Computed values

crystal, space group, system, functional, remark, result
MgScNO, Pmma, -, BEEF-vdW, -, mean atomic volume 12.7 Å³ per atom
NbZr2HfN4, I4/mmm, -, RPA@r2SCAN, -, heat of formation -1.63 eV/atom
YPt3P, P4mm, "-3% biaxial strain in the (001) plane, other dimensions held", PET-MAD-S 1.6 (machine-learned potential), without LO-TO splitting, highest-frequency Γ mode without LO–TO splitting 479 cm⁻¹
Nb4CuGaC2, P-6m2, -, HSE12, -, density of states N(E) averaged over approximately EF ± 0.2 eV 0.305 states/eV per atom
ThCs2Br6, P-3m1, -, DFT (r2SCAN), -, mean atomic volume 39.6 Å³ per atom
Cd2CuMgSe4, I-42m, -, DFT-PBEsol, -, elastic-constant Debye temperature TD 168.8 K
Al4SrS7, C2/c, -, GLLB-SC, -, theoretical minimum direct energy gap 5.158 eV
ScNaSeTe, I212121, -, DFT-PBEsol, -, mean atomic volume 30.6 Å³ per atom
HgTe, F-43m, +1% biaxial strain in the (110) plane, DFT-PBEsol, -, lowest zone-center optical phonon frequency (negative if imaginary) 105.0 cm⁻¹
AlGaIn4P2As4, P1, -, hybrid DFT (HSE06), -, theoretical bandgap 1.17 eV
In4P3Sb, Amm2, -, PET-MAD-S 1.6 (machine-learned potential), without LO-TO splitting, highest-frequency Γ mode without LO–TO splitting 307 cm⁻¹
Au2CuPd2Sn, R3m, on the lattice of Au2CuIn2Sn, DFT-PBEsol, "doubtful: a control may not isolate what it is meant to, or may not be quite as described", average nearest-neighbor distance ⟨dNN⟩ 2.686 Å; mean first-shell distance ⟨R⟩ for the Pd site 2.801 Å
Cs3Bi3Te2SSe3, Cm, -, HISS, without LO-TO splitting, highest-frequency Γ mode without LO–TO splitting 255 cm⁻¹
BiLaSr2O6, R-3, cell parameters taken from Ca2LaBiO6, SevenNet-l3i5 (machine-learned potential), without LO-TO splitting, highest-frequency Γ mode without LO–TO splitting 643 cm⁻¹
Ga5InBAs7, R3m, -, PET-OMAD-S+D3(BJ) (machine-learned potential), -, mean atomic volume 21.4 Å³ per atom
In2SSeTe, P21/m, cell parameters taken from Sb2SSeTe, r2SCAN+D3(BJ), -, average nearest-neighbor distance ⟨dNN⟩ 2.635 Å; mean first-shell distance ⟨R⟩ for the In site 2.841 Å